Computed values

Formula, Symmetry, System, Method, Volume [Å3/atom]
hexagonal CaLuNH2, P-6m2, -, rev-vdW-DF2, 20.1
orthorhombic vanadium indium oxide V2In4O9, Pbam, -, PBE+U, 16.1
NiPtAg6Cu8, Pm, -1.2% biaxial strain in the (010) plane, GGA-PBEsol, 13.5
monoclinic Sn4Pb2Se3Te3, P2/m, 4 GPa, DFT-LDA, 26.9